The neutral V_Al defect (site 2 of 2) in Al4Ru5Ti in #123 (periodic cell with 40 atoms) was studied in r²SCAN, where its density of states within about 0.4 eV of the Fermi level equals 0.731 states/eV per atom.

Within LDA, the neutral V_Li defect (site 6 of 6) in TaLi3O4 in #13 (48-atom supercell, referenced to the pure elements) (remark: doubtful: it includes the strain energy of another functional's geometry) is found to have a formation energy of 5.40 eV.